Simulation summary

DFT-r2SCAN run on tetragonal AgNa2SbS4 (I-42m) finished: V/N = 26.8 A^3/atom
r²SCAN+D4 run on cubic SCl4 (I-43m) finished: V/N = 26.2 A^3/atom
r²SCAN+U+rVV10 run on monoclinic MnCaNaF6 (P21) finished: V/N = 12.7 A^3/atom
DFT-r2SCAN run on monoclinic V2Li3O5 (C2/m) finished: V/N = 8.4 A^3/atom
DFT-r2SCAN run on rhombohedral Be4Co3As (R-3m) finished: V/N = 9.4 A^3/atom
DFT-r2SCAN run on rhombohedral BiNi3KS2 (R-3m) finished: V/N = 19.4 A^3/atom
r²SCAN+rVV10 run on rhombohedral NbLiCl6 (R3) finished: V/N = 23.8 A^3/atom
DFT-HSE06 run on cubic ZnLiSb (F-43m) finished: V/N = 20.6 A^3/atom
DFT-PBE run on Li2PbF6 (P-31m) finished: V/N = 12.0 A^3/atom
DFT-PBE run on BaGaSb (Cmcm) finished: V/N = 36.1 A^3/atom
DFT-r2SCAN run on rhombohedral Cd7AgPt2 (R-3m) finished: V/N = 24.1 A^3/atom
r²SCAN+U run on triclinic FeB2O4 (P-1) finished: V/N = 8.1 A^3/atom
DFT-r2SCAN run on tetragonal VNbO4 (I41md) finished: V/N = 11.0 A^3/atom
DFT-r2SCAN run on hexagonal IrOsB2 (P-6m2) finished: V/N = 10.5 A^3/atom
DFT-r2SCAN run on monoclinic Ni4TeO8 (C2/m) finished: V/N = 10.8 A^3/atom
DFT-r2SCAN run on hexagonal Cr2KSbO6 (P63/mcm) finished: V/N = 15.6 A^3/atom